bixbyite In₂O₃ [No. 206], point defect Ca(In), C2-symmetric In site, charge +1 / PBEsol / distance from Ca to O (the 4 nearest O): 2.24 Å / stretching force constant between Ca and O (the 4 nearest O): 4.8 eV/Å² / distance from Ca to O (the 5th to 6th nearest O): 2.27 Å / stretching force constant between Ca and O (the 5th to 6th nearest O): 3.7 eV/Å²